Ba2CaPt2 in Immm was studied in r²SCAN, where its plasma frequency equals 3.27 eV, its rms Fermi velocity equals 5.16 ×10⁵ m/s, its resistivity times mean free path equals 24.7 ×10⁻¹⁶ Ω m², its lowest plasma frequency equals 2.73 eV, its highest plasma frequency equals 3.69 eV and its resistivity times mean free path along best axis equals 19.8 ×10⁻¹⁶ Ω m².
Nb2Rh9Cu in P4/mmm was studied in r²SCAN, where its plasma frequency equals 4.83 eV, its rms Fermi velocity equals 3.80 ×10⁵ m/s, its resistivity times mean free path equals 9.15 ×10⁻¹⁶ Ω m², its lowest plasma frequency equals 3.90 eV, its highest plasma frequency equals 5.24 eV and its resistivity times mean free path along best axis equals 7.86 ×10⁻¹⁶ Ω m².